| compound | system | method | remark | ΔE‡_elec(gas) contribution to ΔG‡ (25 °C) [kJ mol⁻¹] | solvation contribution to the Gibbs free energy of activation (implicit solvent, 25 °C) [kJ mol⁻¹] | vibrational zero-point term in the activation Gibbs energy at T = 25 °C [kJ mol⁻¹] | finite-temperature enthalpy correction to the Gibbs free energy barrier (without ZPVE) at 25 °C [kJ mol⁻¹] | activation entropy term −TΔS‡ at 25 °C [kJ mol⁻¹] |
|---|---|---|---|---|---|---|---|---|
| HCl-mediated Y–O bond scission in the Y2O3 model cluster YCl2(H2O)-OY(OH)2(H2O) in water | 3 further explicit waters, etchant at 1 mol/L, its parts already together, a path on which the metal first binds the new group | ωB97M-V/SMD//B3LYP-D4 | this method missed its lab check; the metal has fewer neighbors than in many solids, so may react far more easily than its film; the metal may hold too few waters; ωB97M-V's barriers on metals are below measured ones; forms with a further bridge, which can be much lower, were left out | -96.7 | 167.8 | 0.6 | -3.5 | 3.6 |
| wet-etch step in which aqueous OH⁻ breaks the Si-O bond of the SiO2 cluster model Si(OH)3-OSi(OH)3 | 4 further explicit waters, etchant at 1 mol/L, associative path | ωB97M-V/SMD//B3LYP-D4 | this method missed its lab check | 60.9 | -4.4 | -1.6 | -6.8 | 17.2 |
| aqueous-phase reaction SiH2(OH)-Si(SiH3)2GeH3 + H2O (Si–Si cleavage, SiGe cluster model) | 3 further explicit waters, in pure water, direct path with no adduct | ωB97M-V/SMD//B3LYP-D4 | this method missed its lab check | 46.5 | -21.0 | 5.5 | -2.5 | 48.6 |
| wet-chemical oxidation of the Ge-Ge bond in a GeH(GeH3)F-GeH3 cluster representing germanium by aqueous PAA (peracetic acid) | 3 further explicit waters, etchant at 1 mol/L, multistep oxidation | ωB97M-V/SMD//B3LYP-D4 | this method missed its lab check; ωB97M-V's barriers for Ge and SiGe are far above those from measured etch rates | 112.9 | -45.4 | -2.0 | -1.1 | 58.6 |
| the aqueous cleavage of the Si-O bond of Si(OSi(OH)3)F2-OSi(OH)3 (a cluster model of SiO2) by F⁻ | 3 further explicit waters, etchant at 1 mol/L, associative path | ωB97M-V/SMD//B3LYP-D4 | this method missed its lab check | 124.1 | -70.1 | -10.5 | -4.0 | 8.7 |
| Si nitride Si-N bond cleavage by H2PO4⁻ (Si(NHSiH3)2(OH)-NHSiH3 cluster, aqueous phase) | 3 further explicit waters, etchant at 1 mol/L, associative path | ωB97M-V/SMD//B3LYP-D4 | this method missed its lab check; ωB97M-V's Si-N barriers are far below those from measured etch rates | -131.8 | 121.4 | 3.6 | -1.9 | 62.0 |
| cleavage of the Si–N bond of the silicon nitride cluster model SiF3-NHSiH3 by H2SO4 in aqueous solution | 3 further explicit waters, etchant at 1 mol/L, its parts already together, associative path | ωB97M-V/SMD//B3LYP-D4 | this method missed its lab check; rough, as its top isn't a saddle; ωB97M-V's Si-N barriers are far below those from measured etch rates | 28.7 | 47.0 | -17.0 | 7.7 | -19.6 |
| aqueous Si(NH2)3-CH2SiH3 + F⁻ reaction (Si–C cleavage, SiCN cluster model) | 3 further explicit waters, etchant at 1 mol/L, associative path | ωB97M-V/SMD//B3LYP-D4 | this method missed its lab check | 21.3 | 59.7 | 7.1 | -2.4 | 59.2 |
| the aqueous cleavage of the Si-O bond of Si(NHSiH3)(OSiH3)(OH)-OSiH3 (a cluster model of silicon oxynitride) by H3PO4 | 3 further explicit waters, etchant at 1 mol/L, associative path | ωB97M-V/SMD//B3LYP-D4 | this method missed its lab check | -62.2 | 40.6 | 19.3 | -7.5 | 75.6 |
| the aqueous cleavage of the Ge-Si bond of Ge(OH)3-SiH3 (a cluster model of SiGe) by HF2⁻ | 3 further explicit waters, etchant at 1 mol/L, associative path | ωB97M-V/SMD//B3LYP-D4 | this method missed its lab check; ωB97M-V's barriers for Ge and SiGe are far above those from measured etch rates | -3.1 | 113.8 | -7.4 | -4.7 | 63.1 |
| the aqueous cleavage of the Si-O bond of SiF3-OGe(OH)3 (a cluster model of SiGe's oxide) by water (helped by H3PO4) | 3 further explicit waters, etchant at 1 mol/L, associative path | ωB97M-V/SMD//B3LYP-D4 | this method missed its lab check | -41.7 | 5.2 | 11.7 | -5.4 | 71.5 |
| breaking of the Si–O bond by an aqueous HF2⁻ ion in a SiF3-OSi(NH2)3 cluster representing silicon oxynitride | 3 further explicit waters, etchant at 1 mol/L, associative path | ωB97M-V/SMD//B3LYP-D4 | this method missed its lab check | -24.5 | 89.5 | -4.9 | -0.6 | -1.4 |
| cleavage of the Ge–H bond in the Ge(SiH3)2(OH)–H cluster model of SiGe by OH⁻ in aqueous solution | 3 further explicit waters, etchant at 1 mol/L, associative path | ωB97M-V/SMD//B3LYP-D4 | this method missed its lab check; rough, as its top isn't a saddle; ωB97M-V's barriers for Ge and SiGe are far above those from measured etch rates | -5.6 | 39.2 | 5.2 | -3.4 | 61.7 |
| the aqueous cleavage of the Si-O bond of Si(OSiH3)F2-OSiH3 (a cluster model of SiO2) by water (helped by HF) | 3 further explicit waters, etchant at 1 mol/L, associative path | ωB97M-V/SMD//B3LYP-D4 | this method missed its lab check | -2.5 | -8.9 | 7.2 | -4.3 | 66.8 |
| neutral aqueous hydrolysis of Si(SiH3)2(OH)–GeH3 (a cluster mimicking SiGe) at the Si–Ge bond | 3 further explicit waters, in pure water, direct path with no adduct | ωB97M-V/SMD//B3LYP-D4 | this method missed its lab check; ωB97M-V's barriers for Ge and SiGe are far above those from measured etch rates | 67.4 | -36.1 | 0.8 | -0.5 | 43.2 |
| wet-etch step in which aqueous OH⁻ breaks the In-O bond of the In2O3 cluster model In(OH)2(H2O)-OIn(OH)2(H2O) | 3 further explicit waters, etchant at 1 mol/L, hydrolysis | ωB97M-V/SMD//B3LYP-D4 | this method missed its lab check; the metal has fewer neighbors than in many solids, so may react far more easily than its film; the metal may hold too few waters; ωB97M-V's barriers on metals are below measured ones; forms with a further bridge, which can be much lower, were left out | 38.7 | -6.1 | -4.3 | -0.2 | -1.3 |
| aqueous cleavage of the Hf-N bond of Hf(NH2)3-NHHf(NH2)3 (a cluster model of a nitrogen-rich nitride of Hf) by acid hydrolysis with H3O⁺ | 3 further explicit waters, etchant at 1 mol/L, hydrolysis | ωB97M-V/SMD//B3LYP-D4 | this method missed its lab check; the metal has fewer neighbors than in many solids, so may react far more easily than its film; the metal may hold too few waters; ωB97M-V's barriers on metals are below measured ones; forms with a further bridge, which can be much lower, were left out | 90.1 | -32.1 | -14.4 | 3.6 | -11.2 |
| breaking of the Ge-Si bond in a cluster model of SiGe, Ge(SiH3)(OH)2-SiH3, by HF with H3O⁺ participation in the aqueous phase | 3 further explicit waters, etchant at 1 mol/L, its parts already together, associative path | ωB97M-V/SMD//B3LYP-D4 | this method missed its lab check; ωB97M-V's barriers for Ge and SiGe are far above those from measured etch rates | 254.0 | -94.1 | -2.9 | -4.7 | 9.5 |
| H3O⁺-assisted hydrolysis of Si(OSiH3)(CH3)2–OSiH3 (a cluster mimicking low-k organosilica) at the Si–O bond in water | 3 further explicit waters, etchant at 1 mol/L, associative path | ωB97M-V/SMD//B3LYP-D4 | this method missed its lab check; probably too high, as the hydronium must stay beside the bond | 0.9 | 28.1 | 4.6 | -0.9 | 54.6 |
| the aqueous cleavage of the Si-N bond of Si(OH)3-NHSiH3 (a cluster model of silicon nitride) by H2F3⁻ | 3 further explicit waters, etchant at 1 mol/L, associative path | ωB97M-V/SMD//B3LYP-D4 | this method missed its lab check; ωB97M-V's Si-N barriers are far below those from measured etch rates | -27.9 | -0.8 | 19.7 | -3.9 | 63.8 |
| Si–Si bond breaking by H3PO4 attack on Si(SiH3)F2-SiH3 in water (cluster model for Si) | 3 further explicit waters, etchant at 1 mol/L, associative path | ωB97M-V/SMD//B3LYP-D4 | this method missed its lab check | -10.1 | 46.7 | 1.5 | -3.1 | 61.8 |
| the aqueous cleavage of the B-O bond of [B(OH)3-OSiH3]⁻ (a cluster model of borosilicate glass) by water (helped by H3PO4) | 3 further explicit waters, etchant at 1 mol/L, dissociative path | ωB97M-V/SMD//B3LYP-D4 | this method missed its lab check | 52.8 | -20.5 | 3.1 | -4.2 | 10.2 |
| wet-etch step in which aqueous OH⁻ breaks the Ga-N bond of the GaN cluster model GaCl2(H2O)-NH2 | 3 further explicit waters, etchant at 1 mol/L, hydrolysis | ωB97M-V/SMD//B3LYP-D4 | this method missed its lab check; the metal has fewer neighbors than in many solids, so may react far more easily than its film; the metal may hold too few waters; ωB97M-V's barriers on metals are below measured ones | 23.4 | 6.6 | -5.1 | -0.6 | 1.6 |
| wet-etch step in which aqueous HF2⁻ breaks the Ge-Si bond of the SiGe cluster model GeH2(SiH3)-SiH3 | 3 further explicit waters, etchant at 1 mol/L, direct path with no adduct | ωB97M-V/SMD//B3LYP-D4 | this method missed its lab check; ωB97M-V's barriers for Ge and SiGe are far above those from measured etch rates | 54.5 | 60.6 | -3.4 | 3.7 | 44.2 |